Simulation summary

When CuBi$_2$CsS$_4$ (R3m, rhombohedral) is calculated with r2SCAN+rVV10, the D$_{calc}$ is 6.02 g/cm^3, the decomposition energy ΔE$_d$ (compound minus competing phases) is 62 meV atom⁻¹ and the cohesive energy (E$_{coh}$) is 3.40 eV/atom.
When GaNiPa (P$\bar{6}$2m, hexagonal) is calculated with DFT-r2SCAN, the D$_{calc}$ is 11.50 g/cm^3, the decomposition energy ΔE$_d$ (compound minus competing phases) is -35 meV atom⁻¹, the cohesive energy (E$_{coh}$) is 5.15 eV/atom and the D(E$_F$) is 0.82 per eV per atom.
We ran r2SCAN+rVV10 on AuAgS (Pnma, orthorhombic) and found that its D$_{calc}$ is 9.22 g/cm^3 and its cohesive energy (E$_{coh}$) is 3.45 eV/atom. Experimentally, AuAgS (petrovskaite) has a density of 9.44 g/cm³ (X-ray density).
We ran DFT-PBE on B2 GaNi (Pm$\bar{3}$m, cubic) and found that its D$_{calc}$ is 8.58 g/cm^3, its decomposition energy ΔE$_d$ (compound minus competing phases) is 41 meV atom⁻¹, its cohesive energy (E$_{coh}$) is 4.04 eV/atom and its D(E$_F$) is 0.44 per eV per atom.
When Sn$_7$Os$_3$ (Im$\bar{3}$m, cubic) is calculated with DFT-PBE, the D$_{calc}$ is 10.84 g/cm^3, the decomposition energy ΔE$_d$ (compound minus competing phases) is 43 meV atom⁻¹, the cohesive energy (E$_{coh}$) is 4.70 eV/atom and the D(E$_F$) is 0.58 per eV per atom.
When antifluorite rubidium selenide (Fm$\bar{3}$m, cubic) is calculated with r2SCAN+rVV10, the D$_{calc}$ is 3.27 g/cm^3, the decomposition energy ΔE$_d$ (compound minus competing phases) is -161 meV atom⁻¹ and the cohesive energy (E$_{coh}$) is 2.72 eV/atom. Experimentally, Rb2Se (Fm-3m) has a density of 3.22 g/cm³ (cubic, 298 K) and a cohesive energy of 2.78 eV per atom (heats of formation).
We ran DFT-r2SCAN on NaLaNb4O12 (I4/mmm) and found that its D$_{calc}$ is 4.93 g/cm^3, its decomposition energy ΔE$_d$ (compound minus competing phases) is 26 meV atom⁻¹ and its cohesive energy (E$_{coh}$) is 6.61 eV/atom.
When NaBi(IO3)4 (P1) is calculated with DFT-PBE, the D$_{calc}$ is 4.97 g/cm^3 and the cohesive energy (E$_{coh}$) is 3.14 eV/atom.